Computed values

- germanium-silicon bond oxidation by an aqueous etchant of H2O2 plus HF in the Ge(SiH3)3-SiH3 cluster used to model SiGe, 3 extra explicit water molecules, etchant 1 M with components pre-complexed, non-lowest alternative, concerted one-step oxidation: LC-ωPBE-D3(BJ)/SMD//B3LYP-D4 (remark: this method missed its lab check; ωB97M-V's barriers for Ge and SiGe are far above those from measured etch rates) Gibbs free energy barrier at 25 °C (largest rise from the reactants or any preceding minimum) 144.9 kJ/mol
- wurtzite GaN (P63mc), Fe on Ga's site next to Ge on Ga's site, charge 0, spin 2, about C1 symmetry, nucleus: Ga with 4 N at 1.92 to 1.96 Å, 3.15 Å from the atom with the most spin, the higher in isotropic coupling's size of 2 such: hybrid DFT (HSE06) ⁶⁹Ga nuclear quadrupole coupling eQV_zz/h -8.36 MHz, EFG asymmetry parameter η 0.10, spin-up minus spin-down electron count in the atom's Voronoi cell 0.007 electrons, spin-up minus spin-down s occupation in the atom's PAW sphere 0.002 electrons, p-orbital spin population in the atom's PAW sphere 0.003 electrons, d-projected spin magnetization within the atom's PAW sphere 0.002 electrons
- ordered Hf0.5Zr0.5O2 (Pc, No. 7), complex of C on the O site and Mg on the Hf site (C_O–Mg_Hf), polar orthorhombic phase, Hf and Zr in alternate (001) planes, charge -1, spin 1/2, on the O site with 2 Hf and 1 Zr at a mean 2.11 Å, about C1 symmetry, nucleus: O with 2 Zr at 2.10 to 2.21 Å, 1 Mg at 2.17 Å and 1 Hf at 2.18 Å, 2.75 Å from the atom with the most spin: r2SCAN on HSE06 geometries (remark: in a test radical the isotropic part was over 25% off the all-electron value) ¹⁷O A_iso -23.2 MHz, ¹⁷O dipolar hyperfine coupling T (A∥ = a_iso + 2T) -6.19 MHz
- In-Ga-Zn oxide (amorphous, 1:1:2 metal atomic ratio), Ga atom (bonded to 4 O; 3.13 Å from the defect) at an O vacancy (charge 0; the missing O was bonded to 1 In, 1 Ga and 2 Zn; nearest metals Ga at 1.6 Å, In at 1.6 Å, Zn at 2.7 Å, Zn at 2.9 Å and Ga at 3.1 Å): DFT (r2SCAN) (remark: such values missed their lab check; a learned potential made the glass) ⁷¹Ga NMR quadrupolar coupling parameter C_Q 22.2 MHz, EFG asymmetry parameter η 0.74
- monoclinic hafnium oxide, complex of Mg on the Hf site and an O vacancy (Mg_Hf–V_O), O site surrounded by 3 Hf atoms averaging 2.08 Å away, m_tot(q = +2) = 0 μB, m_tot(q = +1) = 1 μB: HISS (remark: one charge is never the lowest (negative U); such values missed their lab check) Franck–Condon relaxation energy in charge state +1 after a vertical transition from charge state +2 4.42 eV
- fluorinated m-ZrO2(-111) slab with F coverage of 18.0 nm⁻², recoil ejection of F from the surface, θ = 25° from the outward normal, φ random over open azimuths, highest atom F bound to the surface by 1 F-Zr bond, 1.33 nm² cell, T = 0 K: r2SCAN molecular dynamics (remark: not checked against measurements) outward kinetic energy of escaped fluorine (estimated, 8.559 eV recoil) 0.16 eV, outward kinetic energy of escaped fluorine (estimated, 9.289 eV recoil) 0.71 eV, outward kinetic energy of escaped fluorine (estimated, 10.54 eV recoil) 1.66 eV
- bixbyite indium oxide, Tc on the In site (Tc_In), on In bonded to 6 O at 2.19 Å on average, magnetization 2 μB per cell at charge +2 and 3 μB per cell at charge +1, not the lowest-energy form at charge +1: hybrid DFT (HSE06) (remark: such barriers missed their lab check, and real ones can be far lower) E_b,n (classical, CC diagram, q = +2 before capture) 0.01 eV, Marcus electron-capture barrier, q = +2 0.01 eV
- bare InP(110) facet, reaction NH3 → NH2* + H* (dissociative adsorption), 1.47 nm² surface cell: HSE06-D3(BJ)//r2SCAN+rVV10 (remark: not checked against measurements) ΔE_ads before reaction (negative if bound) -1.26 eV, energy of the product relative to the separated reactants 0.69 eV, reaction energy ΔE, separated reactants → product, at the most favorable site found -0.15 eV